DFT results

Q: What does DFT (r2SCAN) give for trigonal Zr₂O in P3̄m1 (face: (0 0 1), rich: Zr)?
A: The surface energy of the lowest termination of (001) at the Zr-rich limit is 1.27 J/m² and the work function of the lowest termination of (001) at the Zr-rich limit is 4.16 eV.